Pt3Hf2S7Se3 (Cm, no. 8) by r2SCAN+D3(BJ) => volume 21.5 Å³ per atom
Sc3GeS2 (P-3m1, no. 164), point defect Ta_Sc (next to 6 S), doped with 16.7% tantalum by DFT-HSE06 => density of states within about 0.4 eV of the Fermi level 0.322 states/eV per atom
ordered W0.25Mo0.75Se1.75Te0.25 (P3m1, no. 156), point defect Bi_W, 1/4 substitution by optB86b-vdW (remark: doubtful) => net spin moment of the cell 0.420 μB, largest spin moment on one atom 0.089 μB
Be2CuGaTe4 (I-42m), In substituting for Ga, 1 in 4 by DFT-HSE06 (remark: doubtful: it includes the strain energy of another functional's geometry) => substitution energy 0.18 eV
MoV2Si (P4_2/mmc, no. 131), point defect Hf_V, 1/16 substitution by r2SCAN+rVV10 => substitution energy 1.03 eV
stannite SnHgCu2Te4, point defect Cr_Hg, 1/4 substitution by DFT-PBEsol (remark: doubtful: the moment doesn't fit the electron count, so bands are partly filled on this k-mesh) => net spin moment of the cell 3.898 μB, largest spin moment on one atom 3.570 μB
BiMnCsCl6 (P312, no. 149) by PBEsol+DMFT => largest lasting moment of a d shell in the paramagnet 4.877 μB, largest instantaneous moment of a d shell 4.889 μB
CoTiGe2 (P4/nmm, no. 129), (100) facet, 5.5 Å thick by DFT (LDA) => work function 4.53 eV
AlRu4Ti5 (P4/mmm, no. 123), point defect Ti_Al^{0}, calculated in a cell of 40 atoms by DFT-r2SCAN => density of states within about 0.4 eV of the Fermi level 0.426 states/eV per atom
Ca5Sr4Ba4 (I4/m, no. 87), (100) facet, 22.2 Å thick by r2SCAN+D3(BJ) => density of states within about 0.2 eV of the Fermi level 1.337 states/eV per atom
Y2Pd3RhGe4 (C222), Au substituting for Pd (4-fold site), 1 in 9 by DFT-HSE06 => density of states within about 0.4 eV of the Fermi level 0.381 states/eV per atom
Mn2La2CGe2 (C2/m, no. 12), point defect Mn_Ge^{0}, 28-atom supercell, referenced to the pure elements by DFT-r2SCAN (remark: doubtful: the cells may be in different spin or electronic states, so their differences needn't come from the stated change) => formation energy -0.38 eV
Ga3PtRu2 (P4/mmm, no. 123) by v2-sregTM => density of states within about 0.2 eV of the Fermi level 0.412 states/eV per atom
CdHg2Te3 (F222), (110) surface, 9.0 Å film by DFT-HSE06 (remark: doubtful: it includes the strain energy of another functional's geometry) => surface energy 0.01 J/m²
ordered Ba0.5Sr0.5SO4 (P-3m1, no. 164) by DFT-HSE06 => lattice constant a 5.422 Å, lattice constant c 8.061 Å
PtSn2VS7Te (Cm, no. 8) by SevenNet-0 (machine-learned potential) => volume 23.4 Å³ per atom
ordered Rb0.5K0.5FeSe2 (C2, no. 5), point defect Sb_Se (5-fold site), 1/16 substitution by r2SCAN+rVV10 => substitution energy 2.26 eV
SrLi2Se2 (P-3m1, no. 164) by DFT-HSE06 => calculated smallest direct gap 4.121 eV
InGa5AlSb7 (Cm), Ge substituting for Sb (site 4 of 7), 1 in 21 by DFT-HSE06 (remark: doubtful: it includes the strain energy of another functional's geometry) => substitution energy 0.90 eV
ordered Ga0.875Al0.125Se0.875S0.125 (P3m1, no. 156), point defect Ge_Ga (site 4 of 7), 1/21 substitution by DFT (LDA) => calculated gap between filled and empty levels 0.000 eV
InGa4As2Sb3 (I-4m2), (100) surface, 4.3 Å film by r2SCAN+rVV10 => calculated band gap 0.73 eV
AgCu3Ba2O4 (C2/m, no. 12) by SevenNet-0 (machine-learned potential) => transverse speed of sound in a polycrystal 1.916 km/s, elastic Debye temperature 245.7 K
ZrAu2Ga (Fm-3m) by r2SCAN+SOC => formation energy -0.49 eV per atom
CoTeBr (C2/m, no. 12) by PBEsol+DMFT => largest lasting moment of a d shell in the paramagnet 0.018 μB, largest instantaneous moment of a d shell 1.355 μB
SnVO4 (I4_1md, no. 109), (110) facet, 9.2 Å thick by DFT-r2SCAN => work function 5.56 eV
Ni4RhPd3As2P2 (I4mm, no. 107) by PET-OMat-S (machine-learned potential) => formation energy -0.43 eV per atom
Ag3Co5 (Cmmm, no. 65) by PET-OMat-S (machine-learned potential) => bulk modulus 140 GPa
CuCaO2 (Cmmm, no. 65), point defect V_Cu^{0} (10-fold site), 32-atom supercell, referenced to the pure elements by DFT-r2SCAN => formation energy -0.33 eV
Pt5Pd (P4/mmm), neutral B interstitial, 24-atom cell by DFT-HSE06 => density of states within about 0.4 eV of the Fermi level 1.088 states/eV per atom
Pt2VMoSe8 (P2, no. 3), sheet, 2 monolayers by DFT-HSE06 => ionization energy 5.44 eV
Ir4Mn (I4/m, no. 87), (001) facet, 7.6 Å thick by rev-vdW-DF2 (remark: not the ground state) => magnetic moment 0.59 μB per atom
ordered Mg0.25Cd0.5Zn0.25Te0.25S0.75 (Cm, no. 8) by DFT (LDA) (remark: doubtful: it includes the strain energy of another functional's geometry) => energy of mixing from MgCd2ZnTe4 and MgCd2ZnS4 in the P-42m structure 35.70 meV/atom